Computed values

SiF2I adsorbed on Si-terminated C54-TiSi2(111) by RPBE//rev-vdW-DF2 (remark: the same calculation in rev-vdW-DF2 missed its lab check) → E_form using HF, SiH4, HI and H2 gases as references -3.01 eV
Ta((CH3)3CN)(CH3NCH2)(N(CH3)2)2 adsorbed on Si-terminated TaSi2(10-12) by r2SCAN+rVV10//rev-vdW-DF2 (remark: the same calculation in rev-vdW-DF2 missed its lab check) → E_f (vs. Ta(s), CH4(g), NH3(g), H2(g)) 6.50 eV
atomic Ir adsorbed on Ir(211) precovered with 7.3 CO per nm², surface cell area 1.09 nm² by optB88-vdW//rev-vdW-DF2 (remark: the same calculation in rev-vdW-DF2 missed its lab check on clean surfaces; the layer has a lower arrangement that the search missed) → formation energy with solid elemental Ir as reference 0.76 eV, weakening of adsorption relative to the clean surface (positive if weaker) 0.27 eV
adsorbed CH2C(N)CHO on Cu(111) by optB88-vdW//rev-vdW-DF2 (remark: the same calculation in rev-vdW-DF2 missed its lab check) → E_form using CH4, NH3, H2O and H2 gases as references 4.88 eV
Al(CH3CH(CH2)CH3)3Cl(ads) on Al3Ti(110) (Al termination) by rev-vdW-DF2 (remark: this method missed its lab check) → E_f (vs. Al(s), CH4(g), HCl(g), H2(g)) 5.19 eV
Cl on O's site in amorphous InGaZnO4, at an O site originally bonded to Ga at 1.86 Å, Zn at 1.97 Å, In at 2.21 Å, Fermi level at the conduction band minimum, against ½Cl2 and ½O2 by DD-PBE0 (remark: a learned potential made the glass; not checked against measurements; one site in one model; includes a lasting rearrangement of the glass) → formation energy at charge -1 3.27 eV
H interstitial near the interface of SiO2 and Si0.5Ge0.5(001) strained to Si, 2.1 Å into the Si0.5Ge0.5 from interface 1, bonded to 2 Si at charge +1, bonded to 1 Si at charge -1, Fermi level at the VBM of Si0.5Ge0.5, against H2 molecules by HISS (remark: one site in one model; includes a wider rearrangement of the stack; not checked against measurements) → formation energy of the defect with charge q = 0 1.41 eV
F_O in amorphous In-Ga-Zn-O (In:Ga:Zn = 1:4:1), relative to half a molecule each of F2 and O2, electron chemical potential at the CBM, O site originally bonded to Ga at 1.83, 1.87 and 1.97 Å by HISS (remark: a learned potential made the glass; not checked against measurements; one site in one model; the ion has left its site, so it's more like an interstitial near a neutral vacancy) → formation energy at charge -1 0.62 eV